Sc2GeN in P6_3/mmc
functional: DFT (PBEsol)
volume: 15.0 Å3/atom

In2Ga2Se3Te, neutral Se-site vacancy (site 3 of 3) in a sheet, 32-atom simulation cell, with respect to the elemental phases
functional: WC
remark: doubtful: it includes the strain energy of another functional's geometry
E_form: 2.12 eV

Ga5BN6 in P-62m
functional: vdW-DF3-opt2
computed bandgap: 1.70 eV

ordered RuGe0.5Si0.5 in Fm-3m, Co incorporated on the Ru sublattice, 1 in every 16 substituted
functional: hybrid DFT (HSE06)
energy of substitution: 1.90 eV

Rb2ZnP2Se6 in P-1, neutral Zn-site vacancy, 44-atom simulation cell
functional: N12-SX
computed largest gap near E_F: 2.354 eV
computed ε(lowest unoccupied) − ε(highest occupied): 2.354 eV

TaWMo in I4mm
functional: PET-OMAD-S (machine-learned potential)
E_form: -0.12 eV per atom

Sb3AsTe3 in C2/m, neutral Sb-on-As antisite, 42-atom simulation cell, with respect to the elemental phases
functional: HSE06+D3(BJ)
remark: doubtful: it includes the strain energy of another functional's geometry
E_form: -0.50 eV

Ba4Ca5 in I4/mmm, neutral Ca-site vacancy (next to 6 Ba and 6 Ca), Ca-rich limit, 27-atom supercell
functional: PET-OMAD-S (machine-learned potential)
E_form: 0.78 eV

SrMg8Zn4 in C2/m
functional: DFT (PBEsol)
remark: doubtful
density of states within about 0.4 eV of the Fermi energy: 0.386 states/eV per atom

In7P6As in Imm2, S substituting for P (site 3 of 3), 1 in 12
functional: SevenNet-0+D3(BJ) (machine-learned potential)
energy of substitution: -0.86 eV

Ta3Nb2TiC6 in P-1, neutral C vacancy (next to 2 Nb, 3 Ta and 1 Ti), 24-atom cell, from the pure elements
functional: PET-OMat-S (machine-learned potential)
E_form: 0.33 eV

YCu3P2 in C2/m, (001) surface, 19.0 Å film
functional: DFT (r2SCAN)
density of states within about 0.2 eV of the Fermi energy: 0.247 states/eV per atom

CaMg4Ir in Pmma, neutral Ca-on-Ir antisite, 24-atom simulation cell
functional: optB88-vdW
density of states within about 0.4 eV of the Fermi energy: 0.573 states/eV per atom

TiWMo2Se4Te4 in Cm
functional: vdW-DF2
volume: 26.9 Å3/atom

WMo4Ni in P-1
functional: DFT (r2SCAN)
computed bandgap: 0.00 eV

ZrAuGaSn in Pmmm, Zn substituting for Ga, 1 in 8
functional: DFT (PBEsol)
energy of substitution: 0.09 eV

VWMoGe6 in Fmm2, (100) surface, 9.3 Å film
functional: r²SCAN+rVV10
net magnetic moment μ: 0.27 μ_B/atom

LaTiSb2 in P4/nmm
functional: DFT (PBEsol)
E_form: -0.83 eV per atom

ScTeI in Pmmn, nanosheet, 1-layer
functional: r²SCAN+D3(BJ)
m_h* (harmonic average over directions): 0.261 m₀

Ti3Ta4SiC4 in P3m1, Hf incorporated on the Ta sublattice (site 1 of 4), 1 in every 16 substituted
functional: hybrid DFT (HSE06)
remark: doubtful: it includes the strain energy of another functional's geometry
energy of substitution: -0.54 eV

In2AlP2As in Cm, neutral interstitial O atom, 36-atom simulation cell
functional: hybrid DFT (HSE06)
computed largest gap near E_F: 1.765 eV
computed ε(lowest unoccupied) − ε(highest occupied): 1.765 eV

HfZr3Nb, (010) film, about 14 Å thick (on the ordered crystal's own axes), with Sc for the outermost Zr
functional: DFT (PBEsol)
density of states within about 0.2 eV of the Fermi energy: 1.467 states/eV per atom

Y2Rh3Si in P63/mmc
functional: DFT (r2SCAN)
computed bandgap: 0.00 eV

(110) Nb5In surface in P4/mmm, 9.6 Å slab
functional: DFT (r2SCAN)
vacuum work function: 4.60 eV